- Tl<sub>8</sub>PbInTe<sub>6</sub> (I4/m): r²SCAN+rVV10 mass density 8.90 g/cm^3, cohesive energy per atom 2.84 eV atom⁻¹, density of states at the Fermi energy 0.205 per eV per atom
- LiNbCo<sub>2</sub>B<sub>8</sub> (Amm2): r2SCAN meta-GGA mass density 5.15 g/cm^3, ΔE vs. competing phases 80 meV/atom, cohesive energy per atom 5.90 eV atom⁻¹, density of states at the Fermi energy 0.29 per eV per atom
- Mg<sub>3</sub>Nb<sub>4</sub>CrC<sub>8</sub> (R-3m): GGA-PBEsol mass density 5.73 g/cm^3, density of states at the Fermi energy 0.30 per eV per atom
- Gd<sub>2</sub>SnO<sub>5</sub> (P2<sub>1</sub>/c): r²SCAN+rVV10 mass density 7.89 g/cm^3, ΔE vs. competing phases 44 meV/atom, cohesive energy per atom 6.40 eV atom⁻¹
- Sr<sub>2</sub>SnC<sub>3</sub> (C2/m): r2SCAN meta-GGA mass density 3.97 g/cm^3, ΔE vs. competing phases -8 meV/atom, cohesive energy per atom 5.33 eV atom⁻¹, density of states at the Fermi energy 0.15 per eV per atom
- CdGa<sub>2</sub>O<sub>2</sub> (Pbca): r2SCAN meta-GGA mass density 5.39 g/cm^3, ΔE vs. competing phases 143 meV/atom, cohesive energy per atom 3.76 eV atom⁻¹
- Be<sub>2</sub>CON<sub>2</sub> (Pnma): r²SCAN+rVV10 mass density 2.31 g/cm^3, ΔE vs. competing phases 84 meV/atom, cohesive energy per atom 6.01 eV atom⁻¹
- VCu (P4/nmm): r2SCAN meta-GGA mass density 7.54 g/cm^3, ΔE vs. competing phases 31 meV/atom, cohesive energy per atom 4.25 eV atom⁻¹, density of states at the Fermi energy 0.68 per eV per atom
- BaCr<sub>2</sub>Te<sub>4</sub> (Pmmn): r2SCAN meta-GGA mass density 5.44 g/cm^3, ΔE vs. competing phases 29 meV/atom, cohesive energy per atom 3.49 eV atom⁻¹
- TiAu6 (I4/mmm): r2SCAN meta-GGA mass density 15.60 g/cm^3, ΔE vs. competing phases 241 meV/atom, cohesive energy per atom 3.58 eV atom⁻¹, density of states at the Fermi energy 0.40 per eV per atom
- Hg6TiV2S6 (R-3): r2SCAN meta-GGA mass density 7.55 g/cm^3, cohesive energy per atom 3.00 eV atom⁻¹, density of states at the Fermi energy 0.398 per eV per atom
- Mo<sub>5</sub>Si<sub>2</sub> (C2): r2SCAN meta-GGA mass density 8.76 g/cm^3, ΔE vs. competing phases 46 meV/atom, cohesive energy per atom 5.66 eV atom⁻¹, density of states at the Fermi energy 0.44 per eV per atom